Calculated properties

* amorphous In-Ga oxide (In:Ga = 1:5), Ga atom (bonded to 5 O at 1.88 to 2.00 Å) (the lower in coupling of 2 such), defect-free, quenched sample 4: LAK on r2SCAN geometries (remark: such values missed their lab check; a learned potential made the glass) ⁷¹Ga C_Q -24.0 MHz
* O vacancy in the interfacial region between an amorphous Al2O3 film and the ZnO(11-20) substrate, 2.1 Å deep in the a-Al2O3 layer measured from interface 1, bonded to 3 Al: HSE06 (remark: one site in one model; one charge is only metastable; not converged with the cell's size; a charge may be bound only by the small cell; a lower structure may be missing; this method missed its lab check) E(+2/+1) − EV, with EV of ZnO 4.51 eV, conduction band minimum of ZnO minus the (+2/+1) charge transition level -1.99 eV, ε(+2/+1) − E_VBM, a-Al2O3 4.38 eV, EC − Et (+2/+1, a-Al2O3) 1.06 eV
* reaction Ni(acac)2(g) + 21/5 chd(g) → Ni(s) + 21/5 C6H6(g) + 3 C2H4(g) + 4 CO(g) + 26/5 H2(g), acac: acetylacetonate, chd: 1,3-cyclohexadiene: rev-vdW-DF2 (remark: this method missed its lab check, putting depositions too far uphill) reaction energy (electronic) 6.13 eV, ΔrG at 200 °C, pi = 1 bar for every gas -2.89 eV, ΔrG at 300 °C, pi = 1 bar for every gas -4.44 eV, ΔrG at 400 °C, pi = 1 bar for every gas -6.00 eV
* wurtzite AlN [P63mc], B on Al's site next to interstitial N, charge +2, spin 1/2, about Cs symmetry, nucleus: Al with 4 N at 1.85 to 2.09 Å, 2.98 Å from the atom with the most spin, mean of 2 alike: HSE06 (remark: the isotropic part lacks core polarization) ²⁷Al isotropic hyperfine coupling constant 28.8 MHz, ²⁷Al anisotropic hyperfine constant b (A∥ = a + 2b) 4.28 MHz
* cubic diamond (carbon), H interstitial defect next to As on a lattice site, net magnetization 0 μB (q = +2), 1 μB (q = +1): HISS (remark: the pair isn't bound at some charges; such values missed their lab check) Franck–Condon relaxation energy in charge state +2 after a vertical transition from charge state +1 0.52 eV, Huang–Rhys factor in charge state +2, starting from the geometry of charge state +1 8.9, accepting-mode phonon energy ħΩ for charge state +2, along the +2/+1 configuration coordinate 58 meV, Franck–Condon relaxation energy in charge state +1 after a vertical transition from charge state +2 2.34 eV, Huang–Rhys factor in charge state +1, starting from the geometry of charge state +2 22, accepting-mode phonon energy ħΩ for charge state +1, along the +2/+1 configuration coordinate 107 meV
* one F atom on free-standing graphene with a Stone-Wales defect, as landed: r2SCAN+rVV10 maximum guest harmonic frequency in the rigid-sheet approximation 553 cm-1, 2nd highest harmonic vibrational frequency of the guest (sheet fixed) 239 cm-1, 3rd highest guest harmonic frequency in the rigid-membrane approximation 222 cm-1
* cubic IrAl [Pm-3m], W-on-Ir substitution: PBEsol on r2SCAN geometries (remark: not checked against measurements; may not be converged with the cell's size) solution energy of W relative to bulk W and bulk Ir 2.01 eV
* hydroxylated wurtzite ZnO(0001) (5.6 bridging OH/nm²), surface Zn atom (bonded to 3 O, and to O of the adsorbate; 1.4 Å below the adsorbate-free surface's top heavy atom; one of 2 alike) beside intact adsorbed Mo(CO)6, adsorbed at a surface density of 0.92 × 10¹⁴ per cm²: PBEsol ΔSCF on r2SCAN+rVV10 geometries (remark: its lab check passed, but had no case like this; the slab has an unscreened polarization field; the slab's own field lowers the top's lines by roughly 0.2 eV against the substrate's; its calibration, in a metal, may not carry over; a bond of the surface opens) Zn 2p3/2 binding energy (referenced to the vacuum level of the adsorbate-free surface, calibrated to one measured line) 1024.27 eV
* amorphous Ga-Zn oxide (Ga:Zn = 5:1), O atom (bonded to 3 Ga; to 3 Ga and 1 Zn without the defect; 3.72 Å from the defect) at interstitial H (charge -1; as H on metal; nearest metals Ga at 1.5 Å, Zn at 2.0 Å, Ga at 3.0 Å, Ga at 3.3 Å and Ga at 3.3 Å): HSE06 on r2SCAN geometries (remark: such values missed their lab check; a learned potential made the glass; usually not the lowest form at this charge; includes a lasting rearrangement of the glass; the sign means little, as η is near 1) C_Q(¹⁷O) -4.60 MHz
* H abstraction from one dmpd ligand, Ru(dmpd)2* → Ru(CH3C(CH)CHC(CH2)CH3)(dmpd)* + H*, on NH-covered Ru(0001) (3.8 nm⁻²), 1.59 nm² cell, dmpd: 2,4-dimethylpentadienyl: r2SCAN+rVV10//rev-vdW-DF2 (remark: the same calculation in rev-vdW-DF2 missed its lab check on clean surfaces' barriers; any barrier to entering the layer is left out) ETS − E(gas-phase reactant) -1.01 eV
* fluorinated m-HfO2(-111) slab with 18.3 F atoms per nm² of surface, Si atom (bonded to 2 H and 2 N) of intact adsorbed SiH2(NHtBu)2, adsorbed at a surface density of 0.76 × 10¹⁴ per cm²: r2SCAN ΔSCF on r2SCAN+rVV10 geometries (remark: its lab check passed, but had no case like this; the surface is metastable, as it has a lower form; a bond of the surface opens) Si 2p3/2 binding energy (referenced to the vacuum level of the adsorbate-free surface, calibrated to one measured line) 106.87 eV
* amorphous As2Se3, reaction As-Se + NH3 → As-NH2 + H-Se of one molecule with one As-Se bond, at one 2.41 Å bond picked as typical, with the attacked As bonded to 3 Se, and the leaving Se to 2 As at an angle of 94° to the bond: r2SCAN on r2SCAN+rVV10 geometries (remark: not checked against measurements; a learned potential made the glass; other bonds change too) energy of the pre-reaction complex relative to the gas-phase molecule and the bare glass -0.18 eV